Calculated properties

Q: What does PBEsol ΔSCF on r2SCAN+rVV10 geometries give for a C atom (bonded to 2 H, O and C) of intact adsorbed EtOH on hydroxylated α-Al2O3(1-102), with 4.1 terminal OH and 4.1 bridging OH per nm² (coverage 0.82 per nm²) (remark: not checked against measurements)?
A: The core-level C 1s binding-energy shift (relative to C bonded to 2 H, O and C in gaseous EtOH) is -0.64 eV.

Q: What does rev-vdW-DF2 give for the reaction Si2Cl6* → 2 SiCl3* on Si-terminated NbSi2(10-12) precovered with 5.2 I per nm² (1.53 nm² surface supercell) (remark: this method missed its lab check on clean surfaces' barriers; the clean surface's value is doubtful; only an estimate, as no saddle converged; it binds differently on the clean surface)?
A: The energy of the transition state less that on the clean surface, both relative to the gas is 1.35 eV.